Relaxed structures from a DFT study of Si3Ge (P-4m2) with Bi on 0.521% of the Si sites (1.9×10²⁰ cm⁻³); ordered alloy, periodic array of neutral dopants, site beside 2 Si and 2 Ge, at the undoped r2SCAN lattice

They can include metastable forms, forms that only their symmetry keeps from distorting, and reference structures, such as a clean host or a free molecule. Many lattices were held, and may come from another functional.

A doped cell (1 Bi, 64 Ge and 191 Si atoms), relaxed in r2SCAN on the undoped crystal's lattice:
256
Lattice="0 15.5421 10.9852 15.5421 0 -10.9852 0 15.5421 -10.9852" pbc="T T T"
Si 13.574 15.505 -17.836
Ge 11.654 11.656 -16.477
Ge 11.63 15.528 -16.447
Si 11.655 9.714 -15.074
Si 7.771 13.597 -15.073
Si 11.647 13.585 -15.057
Si 7.771 17.485 -15.074
Si 11.653 17.485 -15.064
Si 11.647 21.385 -15.057
Si 9.713 9.714 -13.731
Si 13.598 9.719 -13.734
Si 9.706 13.593 -13.722
Si 13.598 13.6 -13.729
Si 9.71 17.485 -13.726
Si 13.597 17.485 -13.725
Si 13.598 21.37 -13.729
Si 13.595 7.778 -12.392
Si 9.711 11.652 -12.384
Si 13.599 11.658 -12.388
Si 5.834 15.541 -12.393
Si 9.714 15.54 -12.387
Si 13.599 15.541 -12.386
Si 9.714 19.429 -12.387
Si 13.599 19.428 -12.386
Si 13.599 23.311 -12.388
Ge 11.648 3.895 -10.982
Ge 7.772 7.773 -10.983
Ge 11.655 7.776 -10.988
Ge 7.77 11.655 -10.983
Ge 11.657 11.657 -10.985
Ge 3.894 15.532 -10.982
Ge 7.773 15.541 -10.984
Ge 11.656 15.542 -10.984
Ge 7.773 19.429 -10.984
Ge 11.656 19.428 -10.984
Ge 11.657 23.313 -10.985
Si 7.769 5.83 -9.581
Si 11.649 5.837 -9.581
Si 3.887 9.712 -9.581
Si 7.771 9.714 -9.582
Si 11.655 9.716 -9.581
Si 0 13.535 -9.565
Si 3.893 13.591 -9.581
Si 7.773 13.598 -9.581
Si 11.657 13.599 -9.582
Bi 0 17.485 -9.596
Si 3.954 17.485 -9.591
Si 7.797 17.485 -9.583
Si 11.664 17.485 -9.583
Si 3.893 21.379 -9.581
Si 7.773 21.372 -9.581
Si 11.657 21.371 -9.582
Si 7.771 25.256 -9.582
Si 11.655 25.254 -9.581
Si 11.649 29.133 -9.581
Si 5.827 5.829 -8.24
Si 9.709 5.83 -8.237
Si 13.588 5.835 -8.239
Si 1.944 9.711 -8.24
Si 5.831 9.715 -8.241
Si 9.712 9.713 -8.241
Si 13.598 9.716 -8.24
Si 1.954 13.593 -8.239
Si 5.833 13.597 -8.237
Si 9.715 13.599 -8.24
Si 13.599 13.599 -8.24
Si 5.871 17.485 -8.23
Si 9.729 17.485 -8.237
Si 13.603 17.485 -8.24
Si 1.954 21.377 -8.239
Si 5.833 21.372 -8.237
Si 9.715 21.371 -8.24
Si 13.599 21.371 -8.24
Si 9.712 25.257 -8.241
Si 13.598 25.254 -8.24
Si 13.588 29.135 -8.239
Si 13.384 1.943 -8.089
Si 2.158 17.485 -8.089
Si 9.706 3.889 -6.893
Si 13.574 3.923 -6.851
Si 5.833 7.774 -6.902
Si 9.712 7.773 -6.896
Si 13.598 7.776 -6.894
Si 1.944 11.652 -6.894
Si 5.83 11.655 -6.896
Si 9.709 11.654 -6.902
Si 13.598 11.657 -6.898
Si 1.968 15.505 -6.851
Si 5.836 15.538 -6.893
Si 9.716 15.541 -6.898
Si 13.599 15.542 -6.9
Si 5.836 19.432 -6.893
Si 9.716 19.429 -6.898
Si 13.599 19.428 -6.9
Si 1.968 19.465 -6.851
Si 5.83 23.315 -6.896
Si 9.709 23.316 -6.902
Si 13.598 23.313 -6.898
Si 9.712 27.197 -6.896
Si 13.598 27.194 -6.894
Ge 7.765 -0.002 -5.49
Ge 7.765 3.887 -5.49
Ge 11.63 3.9 -5.462
Ge 0 7.775 -5.497
Ge 3.892 7.781 -5.504
Ge 7.771 7.772 -5.492
Ge 11.654 7.772 -5.492
Ge 11.65 11.647 -5.504
Ge 0 11.658 -5.493
Ge 3.889 11.656 -5.492
Ge 7.771 11.655 -5.492
Ge 0 15.546 -5.48
Ge 3.912 15.528 -5.462
Ge 7.777 15.54 -5.49
Ge 11.658 15.54 -5.496
Ge 0 19.424 -5.48
Ge 3.912 19.442 -5.462
Ge 7.777 19.429 -5.49
Ge 11.658 19.429 -5.496
Ge 3.889 23.314 -5.492
Ge 7.771 23.315 -5.492
Ge 11.65 23.323 -5.504
Ge 7.771 27.197 -5.492
Si 3.89 1.943 -4.094
Si 0 5.831 -4.096
Si 3.9 5.84 -4.107
Si 7.771 5.831 -4.088
Si 0 9.714 -4.089
Si 3.888 9.714 -4.089
Si 7.771 9.714 -4.088
Si 11.655 9.713 -4.089
Si 0 13.596 -4.084
Si 3.895 13.585 -4.071
Si 7.771 13.597 -4.088
Si 11.642 13.588 -4.107
Si 0 17.485 -4.077
Si 3.889 17.485 -4.078
Si 7.771 17.485 -4.088
Si 11.652 17.485 -4.094
Si 0 21.374 -4.084
Si 3.895 21.385 -4.071
Si 7.771 21.373 -4.088
Si 11.642 21.382 -4.107
Si 0 25.255 -4.089
Si 3.888 25.255 -4.089
Si 7.771 25.256 -4.088
Si 3.9 29.13 -4.107
Si 1.96 5.854 -2.777
Si 13.583 13.574 -2.777
Si 13.601 17.485 -2.761
Si 13.583 21.396 -2.777
Si 5.828 1.943 -2.746
Si 5.83 5.832 -2.747
Si 9.706 5.834 -2.737
Si 1.944 9.719 -2.749
Si 5.829 9.714 -2.746
Si 9.713 9.713 -2.746
Si 13.598 9.709 -2.749
Si 1.944 13.6 -2.743
Si 5.836 13.593 -2.737
Si 9.712 13.596 -2.747
Si 1.945 17.485 -2.74
Si 5.833 17.485 -2.741
Si 9.714 17.485 -2.746
Si 1.944 21.37 -2.743
Si 5.836 21.376 -2.737
Si 9.712 21.374 -2.747
Si 1.944 25.251 -2.749
Si 5.829 25.255 -2.746
Si 5.83 29.138 -2.747
Si 1.989 3.909 -1.453
Si 13.553 15.519 -1.453
Si 13.553 19.451 -1.453
Si 5.834 3.887 -1.407
Si 1.947 7.778 -1.407
Si 5.83 7.773 -1.404
Si 9.711 7.775 -1.399
Si 13.595 11.65 -1.407
Si 1.943 11.658 -1.403
Si 5.831 11.652 -1.399
Si 9.712 11.655 -1.404
Si 1.943 15.541 -1.401
Si 5.829 15.541 -1.402
Si 9.708 15.541 -1.407
Si 1.943 19.428 -1.401
Si 5.829 19.429 -1.402
Si 9.708 19.429 -1.407
Si 1.943 23.311 -1.403
Si 5.831 23.317 -1.399
Si 9.712 23.315 -1.404
Si 1.947 27.192 -1.407
Si 5.83 27.197 -1.404
Ge 0 4.116 -0.164
Ge 3.894 3.895 0.003
Ge 0 7.812 -0.006
Ge 3.887 7.776 -0.002
Ge 7.77 7.773 0.002
Ge 0 11.67 -0.002
Ge 3.886 11.657 0
Ge 7.772 11.655 0.002
Ge 11.655 11.651 -0.002
Ge 0 15.544 0.001
Ge 3.886 15.542 0.001
Ge 7.769 15.541 0.002
Ge 11.648 15.532 0.003
Ge 0 19.426 0.001
Ge 3.886 19.428 0.001
Ge 7.769 19.429 0.002
Ge 0 23.3 -0.002
Ge 3.886 23.313 0
Ge 0 27.157 -0.006
Ge 3.887 27.193 -0.002
Si 0 5.893 1.42
Si 0 9.739 1.408
Si 3.887 9.716 1.404
Si 0 13.605 1.405
Si 3.886 13.599 1.404
Si 7.769 13.598 1.404
Si 0 17.485 1.403
Si 3.878 17.485 1.402
Si 7.746 17.485 1.402
Si 11.588 17.485 1.394
Si 0 21.364 1.405
Si 3.886 21.371 1.404
Si 0 25.231 1.408
Si 1.944 9.716 2.745
Si 5.831 9.713 2.744
Si 1.943 13.599 2.745
Si 5.827 13.599 2.746
Si 9.709 13.597 2.749
Si 1.939 17.485 2.745
Si 5.814 17.485 2.748
Si 1.943 21.371 2.745
Si 9.671 17.485 2.755
Si 1.944 7.776 4.092
Si 1.944 11.657 4.087
Si 5.833 11.654 4.083
Si 1.943 15.542 4.085
Si 5.826 15.541 4.087
Si 9.706 15.538 4.092
Si 1.943 19.428 4.085
Si 5.826 19.429 4.087
Si 1.944 23.313 4.087
Ge 0 7.77 5.492
Ge 3.892 11.647 5.482
Ge 0 11.653 5.488
Ge 0 15.539 5.487
Ge 3.884 15.541 5.489
Ge 0 19.431 5.487
Ge 3.884 19.429 5.489
Si 0 13.596 6.889
Si 0 17.485 6.884
Si 1.96 13.574 8.209
Si 1.941 17.485 8.224
Si 1.989 15.519 9.532
Ge 0 15.312 10.821

A doped cell (1 Bi, 64 Ge and 191 Si atoms), relaxed in r2SCAN on the undoped crystal's lattice:
256
Lattice="0 15.5421 10.9852 15.5421 0 -10.9852 0 15.5421 -10.9852" pbc="T T T"
Si 15.532 13.59 -20.564
Si 13.59 15.532 -17.884
Ge 15.538 11.648 -16.475
Ge 11.655 11.655 -16.477
Ge 11.651 15.541 -16.475
Ge 15.498 15.518 -16.43
Ge 15.498 19.452 -16.43
Si 15.54 5.827 -15.077
Si 11.655 9.713 -15.074
Si 7.779 13.594 -15.084
Si 11.656 13.596 -15.073
Si 7.775 17.485 -15.079
Si 11.658 17.485 -15.075
Si 11.656 21.374 -15.073
Si 15.527 13.572 -15.044
Si 15.527 21.398 -15.044
Si 9.714 9.714 -13.732
Si 13.597 9.713 -13.731
Si 9.715 13.597 -13.732
Si 13.585 13.588 -13.714
Si 9.715 17.485 -13.733
Si 13.595 17.485 -13.727
Si 13.585 21.381 -13.714
Si 13.596 7.772 -12.39
Si 13.594 11.648 -12.379
Si 9.715 11.655 -12.389
Si 5.856 15.527 -12.419
Si 9.719 15.541 -12.393
Si 13.6 15.54 -12.386
Si 9.719 19.429 -12.393
Si 13.6 19.43 -12.386
Si 13.594 23.322 -12.379
Ge 15.518 3.93 -11.033
Ge 7.775 7.774 -10.98
Ge 11.655 7.773 -10.986
Ge 7.773 11.655 -10.986
Ge 11.652 11.654 -10.98
Ge 3.91 15.498 -11.033
Ge 7.779 15.538 -10.988
Ge 11.658 15.541 -10.985
Ge 7.779 19.432 -10.988
Ge 11.658 19.429 -10.985
Ge 11.652 23.316 -10.98
Si 15.322 1.943 -9.737
Si 4.105 17.485 -9.737
Si 7.77 5.829 -9.581
Si 11.651 5.831 -9.583
Si 15.532 5.838 -9.579
Si 3.887 9.71 -9.579
Si 7.773 9.715 -9.579
Si 11.655 9.713 -9.579
Si 15.54 9.717 -9.579
Si 3.896 13.59 -9.579
Si 7.776 13.597 -9.583
Si 11.658 13.599 -9.581
Si 7.815 17.485 -9.59
Si 11.671 17.485 -9.584
Si 3.896 21.38 -9.579
Si 7.776 21.373 -9.583
Si 11.658 21.371 -9.581
Si 7.773 25.255 -9.579
Si 11.655 25.257 -9.579
Si 15.54 25.253 -9.579
Si 11.651 29.139 -9.583
Si 13.532 1.943 -8.228
Si 5.828 5.828 -8.239
Si 9.712 5.83 -8.239
Si 13.591 5.836 -8.239
Si 5.83 9.712 -8.239
Si 9.714 9.714 -8.239
Si 13.598 9.716 -8.239
Si 1.943 13.532 -8.25
Si 5.836 13.591 -8.239
Si 9.716 13.598 -8.239
Si 13.599 13.599 -8.239
Bi 1.943 17.485 -8.239
Si 5.896 17.485 -8.228
Si 9.74 17.485 -8.237
Si 13.606 17.485 -8.238
Si 5.836 21.379 -8.239
Si 9.716 21.372 -8.239
Si 13.599 21.37 -8.239
Si 9.714 25.256 -8.239
Si 13.598 25.254 -8.239
Si 13.591 29.133 -8.239
Si 9.71 3.887 -6.899
Si 13.59 3.896 -6.899
Si 5.829 7.77 -6.897
Si 9.715 7.773 -6.899
Si 13.597 7.776 -6.894
Si 1.943 11.613 -6.888
Si 5.831 11.651 -6.894
Si 9.713 11.655 -6.899
Si 13.599 11.658 -6.897
Si 5.838 15.532 -6.899
Si 9.717 15.54 -6.899
Si 13.6 15.542 -6.898
Si 5.838 19.438 -6.899
Si 9.717 19.429 -6.899
Si 13.6 19.428 -6.898
Si 5.831 23.319 -6.894
Si 9.713 23.315 -6.899
Si 13.599 23.312 -6.897
Si 9.715 27.197 -6.899
Si 13.597 27.193 -6.894
Si 1.943 15.322 -6.74
Si 1.943 19.647 -6.74
Ge 3.886 3.886 -5.495
Ge 7.77 3.887 -5.494
Ge 11.651 3.887 -5.49
Ge 3.887 7.769 -5.493
Ge 7.774 7.775 -5.498
Ge 11.655 7.773 -5.492
Ge 15.538 7.779 -5.49
Ge 3.89 11.648 -5.49
Ge 7.773 11.655 -5.492
Ge 11.654 11.652 -5.498
Ge 7.777 15.541 -5.49
Ge 11.657 15.541 -5.494
Ge 7.777 19.429 -5.49
Ge 11.657 19.429 -5.494
Ge 3.89 23.321 -5.49
Ge 7.773 23.315 -5.492
Ge 11.654 23.317 -5.498
Ge 7.774 27.195 -5.498
Ge 3.93 15.518 -5.445
Ge 3.93 19.452 -5.445
Si 3.889 1.943 -4.094
Si 3.888 5.827 -4.092
Si 7.779 5.834 -4.099
Si -0.001 9.708 -4.085
Si 3.887 9.708 -4.085
Si 7.772 9.713 -4.089
Si 11.655 9.715 -4.089
Si 3.901 13.572 -4.059
Si 7.772 13.596 -4.088
Si 11.648 13.594 -4.099
Si 15.54 13.6 -4.092
Si 0.002 17.485 -4.075
Si 3.883 17.485 -4.075
Si 7.77 17.485 -4.089
Si 11.653 17.485 -4.093
Si 15.539 17.485 -4.094
Si 3.901 21.398 -4.059
Si 7.772 21.374 -4.088
Si 11.648 21.376 -4.099
Si -0.001 25.262 -4.085
Si 3.887 25.262 -4.085
Si 7.772 25.257 -4.089
Si 3.888 29.142 -4.092
Si 5.832 1.943 -2.755
Si 1.943 5.832 -2.751
Si 5.839 5.842 -2.764
Si 13.588 13.585 -2.764
Si 13.596 17.485 -2.755
Si 13.588 21.384 -2.764
Si 5.839 29.127 -2.764
Si 9.715 5.831 -2.747
Si 1.943 9.713 -2.745
Si 5.831 9.713 -2.746
Si 9.714 9.714 -2.746
Si 13.597 9.715 -2.746
Si 1.943 13.596 -2.738
Si 5.842 13.588 -2.729
Si 9.713 13.597 -2.747
Si 1.943 17.485 -2.735
Si 5.832 17.485 -2.741
Si 9.713 17.485 -2.748
Si 1.943 21.374 -2.738
Si 5.842 21.381 -2.729
Si 9.713 21.373 -2.747
Si 1.943 25.257 -2.745
Si 5.831 25.257 -2.746
Si 1.943 3.883 -1.418
Si 5.856 3.901 -1.434
Si 1.943 7.77 -1.403
Si 5.832 7.772 -1.405
Si 9.715 7.772 -1.404
Si 5.834 11.648 -1.394
Si 1.943 11.653 -1.399
Si 9.713 11.655 -1.404
Si 13.596 11.656 -1.405
Si 1.943 15.539 -1.399
Si 5.827 15.54 -1.401
Si 9.708 15.541 -1.408
Si 13.572 15.527 -1.434
Si 1.943 19.431 -1.399
Si 5.827 19.43 -1.401
Si 9.708 19.429 -1.408
Si 13.572 19.443 -1.434
Si 1.943 23.317 -1.399
Si 5.834 23.322 -1.394
Si 9.713 23.315 -1.404
Si 1.943 27.2 -1.403
Si 5.832 27.198 -1.405
Ge 3.91 3.93 -0.047
Ge -0.001 7.777 -0.003
Ge 3.887 7.777 -0.003
Ge 7.773 7.773 0
Ge -0.001 11.657 0.002
Ge 3.887 11.657 0.002
Ge 7.775 11.654 0.005
Ge 11.655 11.655 0
Ge 0 15.542 0.002
Ge 3.886 15.542 0.002
Ge 7.769 15.541 0.001
Ge 11.648 15.538 -0.003
Ge 15.518 15.498 -0.047
Ge 0 19.428 0.002
Ge 3.886 19.428 0.002
Ge 7.769 19.429 0.001
Ge 11.648 19.432 -0.003
Ge -0.001 23.313 0.002
Ge 3.887 23.313 0.002
Ge -0.001 27.193 -0.003
Ge 3.887 27.193 -0.003
Si 3.887 9.717 1.406
Si 0 13.6 1.405
Si 3.886 13.6 1.405
Si 7.77 13.599 1.404
Si 0.003 17.485 1.405
Si 3.882 17.485 1.405
Si 7.756 17.485 1.401
Si 11.613 17.485 1.396
Si 0 21.37 1.405
Si 3.886 21.37 1.405
Si 1.943 5.896 2.736
Si 1.943 9.74 2.744
Si 5.83 9.716 2.746
Si 1.943 13.606 2.746
Si 5.828 13.599 2.746
Si 9.712 13.598 2.746
Si 1.943 17.485 2.746
Si 5.821 17.485 2.747
Si 9.688 17.485 2.748
Si 1.943 21.363 2.746
Si 1.943 25.23 2.744
Si 1.943 7.815 4.097
Si 1.943 11.671 4.091
Si 5.829 11.658 4.088
Si 1.943 15.545 4.088
Si 5.828 15.542 4.087
Si 9.71 15.54 4.087
Si 1.943 19.425 4.088
Si 5.828 19.428 4.087
Si 1.943 23.298 4.091
Ge -0.001 11.658 5.492
Ge 3.887 11.658 5.492
Ge 0 15.542 5.49
Ge 3.886 15.542 5.49
Ge 7.77 15.541 5.491
Ge 0 19.428 5.49
Ge -0.001 23.312 5.492
Si 1.943 13.595 8.234
Si 1.943 17.485 8.227
Si 1.943 15.544 9.567
